Calculated properties

r²SCAN predicts that rhombohedral BiRuO3 (space group R3c, No. 161) ((0001) plane strained biaxially by +1.5%) has a density of states within about 0.2 eV of the Fermi energy of 0.595 states/eV per atom, a total energy per atom referenced to zero strain of 5.683 meV atom⁻¹ and a mean in-plane stress σ_∥ (positive = tensile) of 5.197 GPa.
optB86b-vdW gives hexagonal LiCd3 (space group P6_3/mmc, No. 194) (remark: doubtful) a density of states within about 0.2 eV of the Fermi energy of 0.296 states/eV per atom.